First-principles data

Calculations on the Si<sub>Hf</sub>–Zr<sub>Hf</sub> center in polar orthorhombic hafnium(IV) oxide [Pca2<sub>1</sub>] (charge +1, spin 1/2, about C1 symmetry, nucleus: Hf with 7 O at 2.05 to 2.32 Å, 3.54 Å from the atom with the most spin) with DD-PBE0 on HSE06 geometries (remark: the electron may be partly the host's own) yield a Voronoi spin population of the atom of -0.001 electrons.